First-principles data

Q: What does DFT (r2SCAN) give for tetragonal W3MoO12 [P4/mmm] (+2.4% biaxial strain in the (110) plane, other dimensions held)?
A: The ΔE vs. the undeformed cell is 26.19 meV/atom and the average in-plane normal stress (+ tensile, − compressive) is 12.42 GPa.

Task: estimate the PET-OMAD-S+D3(BJ) (machine-learned potential) result for trigonal Ga3AlP3Sb [P3m1] (-1.5% biaxial strain in the (10-10) plane).
Answer: ΔE vs. the undeformed cell 4.203 meV/atom and average in-plane normal stress (+ tensile, − compressive) -2.103 GPa

Task: estimate the SevenNet-l3i5 (machine-learned potential) result for orthorhombic Mn3Fe9Co4 [Pmmm] (-1.5% uniaxial strain along [001]).
Answer: ΔE vs. the undeformed cell 0.339 meV/atom and uniaxial stress (tension positive) -0.674 GPa

Q: What does DFT (PBE) give for SnSiO4 [C2] (+2% uniaxial strain along [100], other dimensions held)?
A: The ΔE vs. the undeformed cell is 0.568 meV/atom and the uniaxial stress (tension positive) is 0.780 GPa.

Task: estimate the PET-MAD-S 1.6 (machine-learned potential) result for monoclinic HfWO5 [Pc] (+1.5% shear strain between [010] and [100]).
Answer: ΔE vs. the undeformed cell 0.509 meV/atom and τ_shear 0.732 GPa

Task: estimate the DFT (r2SCAN) result for SnPb2SiGe4 [Amm2] (-0.75% biaxial strain in the (010) plane).
Answer: ΔE vs. the undeformed cell 1.179 meV/atom and average in-plane normal stress (+ tensile, − compressive) -0.863 GPa

Q: What does SevenNet-0 (machine-learned potential) give for monoclinic CdP4 [P21/c] (+1.5% uniaxial strain along [001])?
A: The ΔE vs. the undeformed cell is 0.461 meV/atom and the uniaxial stress (tension positive) is 0.486 GPa.

Q: What does PET-OMat-S (machine-learned potential) give for ScGaN2 [Cm] (-2.25% biaxial strain in the (001) plane)?
A: The ΔE vs. the undeformed cell is 8.104 meV/atom and the average in-plane normal stress (+ tensile, − compressive) is -4.480 GPa.